inverse spinel NiFe2O4 in Imma was studied in the spin-polarised Bethe-Salpeter equation (on G0W0's levels from HSE06), where its BSE energy of the first d-d exciton equals 1.37 eV. Within the spin-polarised Bethe-Salpeter equation (on G0W0's levels from HSE06), monoclinic Na₂CrF₄ in P2₁/c is found to have a BSE energy of the first d-d exciton of 0.72 eV.